{"compound": "F-covered AlN(0001), θ = 0.75 per top Al atom", "system": "recoil ejection of AlF2 from the surface, whole-group outward normal kick of AlF2 (shared ligands counted), surface bonds 3 Al-N + 2 F-Al, Al depth 1.69 Å below the highest atom, 1.00 nm² cell at 0 K", "method": "r2SCAN molecular dynamics", "remark": "not checked against measurements", "estimated outward translational kinetic energy of emitted AlF2 far from the surface, given a recoil of 18.94 eV [eV]": 1.09, "estimated outward translational kinetic energy of emitted AlF2 far from the surface, given a recoil of 19.72 eV [eV]": 2.64}
{"compound": "bare zinc-blende ZnS(110)", "system": "etch step NF3(g) → F (on 1 Zn) + NF2 (on 1 S) (NF3 breaking its N-F bond), 1.22 nm² cell", "method": "r2SCAN+rVV10", "interatomic F-N distance in the activated complex (bond cleaved by the reaction) [angstrom]": 1.82, "lower bound on the imaginary frequency of the first-order saddle point [cm^-1]": 94}
{"compound": "C", "space_group": "Fd-3m", "system": "Au on C's site, net spin 3 μB at charge 0 and 2 μB at charge -1", "method": "HSE06", "remark": "such energies were too low in their lab check", "vertical luminescence energy for conduction-band electron capture, initial defect charge 0 [eV]": 1.68, "E_abs for electron photoemission to the conduction band from q = -1 (vertical) [eV]": 2.04, "vertical emission energy for radiative hole capture at charge state -1 [eV]": 3.25, "Franck-Condon photoionization energy for hole release from charge 0 [eV]": 3.61}
{"compound": "bare Cu(100)", "system": "reaction Ti(NMe2)4 → Ti(NMe2)3* + NMe2* (dissociative adsorption), 1.01 nm² cell", "method": "r2SCAN+rVV10", "remark": "crowded by its periodic images", "q_Bader of the reacting Cu atom at the TS [e]": 0.09, "q_Bader of the reacting Ti atom at the TS [e]": 1.91, "q_Bader of the reacting N atom at the TS [e]": -1.15}
{"compound": "interstitial Ni in a bond-switching model of normal-density amorphous SiO2", "system": "-1 charge state, Fermi level at the middle of the gap, averaged over supercells using the most stable site in each", "method": "PBEsol on r2SCAN geometries", "remark": "not checked against measurements; the glass is a bond-switching model", "solution energy referenced to bulk Ni [eV]": 5.07, "formation energy with μ_Ni set to the energy of an isolated Ni atom [eV]": -0.39}
{"compound": "W", "space_group": "Im-3m", "system": "ordered alloy with Sb on 1 of 16 W sites, neutral W15Sb supercell, space group Pm-3m, uniaxial tension along [100], transverse stresses relaxed", "method": "r2SCAN", "length of the most stretched W–W bond at 12.5% tensile strain [angstrom]": 3.690, "length of the most stretched W–W bond at 15% tensile strain [angstrom]": 3.784, "length of the most stretched W–W bond at 17.5% tensile strain [angstrom]": 3.864}
{"compound": "reaction Ni(acac)2* + H* → Ni(acac)* + Hacac* on Ni/Si-terminated NiSi(111) precovered with 2.6 H per nm²", "system": "1.54 nm² cell, Hacac: acetylacetone (enol), acac: acetylacetonate", "method": "RPBE//rev-vdW-DF2", "remark": "the layer rearranges into a higher form than its reference, and a lower one may exist; the barrier may be far too high, as the path may not begin at the reactant's lowest pose; only an estimate, as no saddle converged", "E_a relative to separately adsorbed reactants [eV]": 1.74}
{"compound": "bare β-Mo2N(001)", "system": "ordered monolayer of the phosphonic acid C8H19O3P (R-PO(OH)2 → RPO3H* + ½ H2, R = octyl), 3.69 molecules per nm², 2 per cell", "method": "optB88-vdW on rev-vdW-DF2 geometries", "remark": "not checked against measurements; r2SCAN+rVV10's magnetism here may be an artefact; the uncoated surface has a lower, rebuilt form; protons moved, so the layer isn't quite the equation's product", "average reaction energy per adsorbate (uncoated surface and gas as reference, negative = favourable) [eV]": -4.15}